Calculated properties

According to r2SCAN+rVV10, MgCd₅S₆ in #8 (ε_biax = -1.2% in the (010) plane) has a strain energy E_s of 1.913 meV/atom and a ⟨σ_∥⟩ (tension positive) of -1.030 GPa.

According to DFT-r2SCAN, GeSi₅ in #119 (3 GPa) has an atomic volume of 19.9 A^3/atom.